DFT results

Within r²SCAN, LaPt$_2$CdIn intermetallic (I$\bar{4}$m2) is found to have a density of 11.26 g/cm³, an energy above competing phases of 18 meV/atom, a cohesive energy of 4.60 eV/atom and a states at Fermi level of 0.56 per eV per atom.
ScGeH (Cmcm) was studied in r²SCAN, where its density equals 4.98 g/cm³, its cohesive energy equals 4.05 eV/atom and its states at Fermi level equals 0.231 per eV per atom.
CsKCl$_2$F$_2$ (I4mm) was studied in r²SCAN, where its density equals 3.02 g/cm³, its energy above competing phases equals 23 meV/atom and its cohesive energy equals 2.97 eV/atom.
Within r2SCAN+rVV10, TlMo3Se3 (P63/m) is found to have a density of 7.73 g/cm³ and a cohesive energy of 4.64 eV/atom.